First-principles data

[DFT-LDA] Fe3Al2 in Fdd2: magnetization M = 1.27 μB per atom
[DFT (PBEsol)] (010) orthorhombic V11Cr surface in Cmmm, 6.3 Å thick film: average DOS within approximately ±0.2 eV of the Fermi level = 1.534 states/eV per atom
[r2SCAN meta-GGA] Bi2AsTe in R-3m, neutral As-on-Bi antisite, 32-atom cell (remark: doubtful: the cell, or its vacuum, may be too small for this result): maximum host-atom displacement = 0.573 Å
[r2SCAN meta-GGA] (101) tetragonal SrCo2Sb2 surface in I4/mmm, 4.0 Å thick film: average DOS within approximately ±0.2 eV of the Fermi level = 0.762 states/eV per atom, electron spin polarization in an energy window around E_F = -63.81 %, maximum local spin moment = 1.838 μB